Computed values

According to DFT (PBEsol), La2FeCoO6 (R-3) (remark: doubtful: the cell and its end members may not have kept one structure) has an enthalpy of mixing ΔH_mix from the R-3c end members LaCoO3 and LaFeO3 of -25.98 meV per atom.